- diamond-cubic Ge in Fd-3m, O on Ge's site, charge -2, O relaxed off the site, like an interstitial beside a vacancy: DFT-HSE06 (remark: rough, as its electronic state depends on the k-points; rough, as it relaxed to another structure than r2SCAN's; that move may be an artifact of one k-point) length of each of the 2 shortest O–Ge contacts, counting neighbors of O and of its unrelaxed position 1.84 Å, 3rd shortest O–Ge distance, counting neighbors of O and of its unrelaxed position 2.88 Å, O–Ge distance (4th to 5th nearest Ge among the neighbors of O and of its initial site) 3.10 Å, 6th shortest O···Ge contact distance among Ge atoms adjacent to O or to its initial position 3.16 Å